Simulation summary

Compound	Symmetry	experimental value	Theory	E$_{form}$ [eV atom⁻¹]
CaMgPtSn	Amm2	-	DFT (r2SCAN)	-0.8
Ni$_{3}$Al	P6$_{3}$/mmc	Ni3Al (L1_2, Pm-3m): formation enthalpy -37.5 kcal/mol	DFT (r2SCAN)	-0.4
Na$_{3}$Ba$_{7}$Pd$_{2}$	Cmmm	-	DFT (r2SCAN)	-0.2
Pd$_{8}$Bi$_{2}$Te	C2/m	-	DFT (r2SCAN)	-0.2
MgRuGe	P4/nmm	-	DFT (r2SCAN)	-0.4
Am$_{5}$S$_{6}$	C2/m	-	r2SCAN+rVV10	-2.2
La$_{2}$ScIn	P4/mmm	-	DFT (r2SCAN)	-0.3
ErPdSb	F$\bar{4}$3m	-	DFT (r2SCAN)	-1.3
WNi$_{2}$Rh$_{2}$	C2/m	-	DFT (r2SCAN)	-0.1
CsRb$_{3}$K$_{2}$Bi$_{2}$	P3m1	-	r2SCAN+rVV10	-0.5
La$_{3}$Rh$_{2}$Zn	P4/mmm	-	DFT (r2SCAN)	-0.6
Ca$_{3}$AgAl$_{8}$	R3m	-	DFT (r2SCAN)	-0.2
Sr$_{2}$Ga$_{2}$Sn$_{3}$	C2/m	-	DFT (r2SCAN)	-0.5
CsGe$_{3}$TaO$_{9}$	P$\bar{6}$c2	-	DFT (r2SCAN)	-2.2
BaCa$_{5}$	P$\bar{6}$2m	-	DFT (r2SCAN)	0.0
La$_{4}$Ce$_{3}$AcN$_{8}$	R$\bar{3}$m	-	DFT (r2SCAN)	-1.5